With MVS, we obtain for Sc4NiPt2Au in #166 a density of states within about 0.2 eV of the Fermi level of 0.620 states/eV per atom.
With vdW-DF3-opt2, we obtain for In4NAs3 in #25 (under biaxial strain of +0.75% in the (001) plane) a density of states within about 0.2 eV of the Fermi level of 0.045 states/eV per atom.
With MACE-MPA-0 (machine-learned potential), we obtain for FeIrO4 in I41md a lowest optical phonon at the zone centre (negative if imaginary) of 120.9 cm⁻¹.
Calculations on CuGaF4 in P-43m (at 4 GPa) with MS2 yield a volume of 14 Å³ per atom.